Calculated properties

| crystal | case | method | remark | r(Ti-Br) at the TS, bond formed [angstrom] | Ti-Br distance at the transition state, a bond that the reaction breaks, shorter of two [angstrom] | Ti-Br distance at the transition state, a bond that the reaction breaks, longer of two [angstrom] | lower-bound estimate of the imaginary harmonic frequency at the transition state [cm^-1] |
|---|---|---|---|---|---|---|---|
| Ti(0001) with a terrace Br coverage of 0.8 nm⁻² | etch step *Ti + *Br → TiBr(g) (the Ti is an adatom, and takes Br from the terrace), lateral cell area of 1.19 nm² | r2SCAN+rVV10 | r2SCAN+rVV10's magnetism here may be an artefact; the saddle may be that of another motion | 3.91 | 2.61 | 3.28 | 43 |